Calculated properties

formula  space group  system  method  result
ScTiRu2  P4/mmm, #123  -  PBEsol  enthalpy of formation -0.65 eV/atom
Cs2TeSeS  Cc, #9  (010) slab  r2SCAN+rVV10  surface formation energy 0.28 J/m²
Ag5InSn  C2/c, #15  -  r2SCAN  magnetization M 0.00 Bohr magnetons per atom
LaGeSbO6  P312, #149  -  r2SCAN  crystallographic density D_x 5.97 g/cc; ΔE vs. competing phases -37 meV atom⁻¹; cohesive energy E_c 5.41 eV/atom